Calculated properties

Calculations on Rb2PuCl5 (Pnma) with r2SCAN+rVV10 (remark: the magnetic order is undecided) yield a largest atomic moment of 4.72 μB, a magnetisation of 0.25 T and a lead of parallel spins over the best other order of 0.0 meV per magnetic atom. With r²SCAN, we obtain for InAuTi (Cmcm, No. 63) a density of 10.58 g/cm³, an energy above competing phases of 42 meV/atom, a cohesive energy of 3.84 eV/atom and a states at Fermi level of 0.42 per eV per atom. With r2SCAN+U, we obtain for Sn₂MnF₆ (Pnnm, No. 58) (remark: the magnetic order is undecided) a magnetic moment of 0.00 μB/atom. With r²SCAN, we obtain for YbCsBr₃ (Pm3̄m, No. 221) a volume of 37.2 Å³/atom. With r2SCAN+U, we obtain for TiNi₂Na₂O₅ (P1̄, No. 2) a magnetic moment of 0.00 μB/atom. With HSE06, we obtain for Ca2Pt3O8 (R-3m) a theoretical least direct gap of 3.15 eV, a density of 7.74 g/cm³ and an energy above competing phases of -52 meV/atom. Calculations on PtPdCo₈ (P4/m, No. 83) with r²SCAN yield a formation energy of 0.01 eV/atom. With r2SCAN+rVV10, we obtain for KAu2Sb (P4/nmm) a density of 8.20 g/cm³ and a cohesive energy of 3.15 eV/atom.